Calculated properties

cesium rubidium silver phosphide CsRb2Ag3P2 (R-3m) by r²SCAN+rVV10 shifted to the HSE06 gap -> n(E ⊥ c) at 589 nm 3.34, RI at 589 nm (along c) 2.99
iron aluminum fluoride FeAlF6 (R-3) by r²SCAN+SOC -> MAE density -0.17 MJ/m³, MCA energy -0.10 meV per magnetic atom